DFT results

Within r2SCAN meta-GGA, Ra3Al2Si2 (space group Immm, no. 71) is found to have an atomic volume of 33.8 Å³ per atom.